sublimation 1/2 Cd2(S2CNEt2)4(s) → CdC10H20N2S4(g), molecular crystal, sp. gr. P21/c, Z(primitive) = 2 / PBE0-D4//rev-vdW-DF2 (remark: the same calculation in rev-vdW-DF2 missed its lab check on differences between like compounds) / static sublimation energy without vibrational contributions 158.4 kJ/mol / molar enthalpy of sublimation at T = 298 K 154.8 kJ/mol